* Cl-for-Cu substitution at the coincidence-site-lattice interface of θ-CuAl₂(001) (Al-terminated) and α-quartz SiO₂(0001) (O-terminated), 1.08 nm² of interface per solute atom, surface cell ratio 3:5, relative rotation 15°, residual SiO₂ strain 3.5% / -0.4%: PBEsol (remark: not checked against measurements; an idealized interface, with no sites tried inside the SiO2; the partner has distorted; a lower structure may exist; the solute relaxes over 1 Å off that site) segregation energy from its most stable form, off the lattice sites beside an empty Cu site, in bulk CuAl2 (negative if bound) (most stable site) -3.08 eV